First-principles data

Cu2HgSnO4 in I-42m; SevenNet-0 (machine-learned potential); volume: 14 A^3/atom